First-principles data

| formula | case | functional | remark | log10 of the uptake rate on Co(0001) over that on SiO2 (250 °C) | log10 of the uptake rate on Co(0001) over that on SiO2 (350 °C) |
|---|---|---|---|---|---|
| bare Co(0001) versus amorphous SiO2 with 4.1 OH per nm² | initial uptake of dicarbonyl(methylcyclopentadienyl)(nitrosyl)molybdenum with no inhibitor, precursor at 10 Pa | transition-state theory on optB88-vdW//r2SCAN+rVV10 (no better than guessing on published processes) | r2SCAN+rVV10 missed its lab check on sticking probabilities; first steps on ideal surfaces, not a film's selectivity; one patch of a glass that a learned potential made; the slab has a lower form; this approach missed its lab check on selectivity; uptake on Co(0001) may be too high | 9.9 | 9.1 |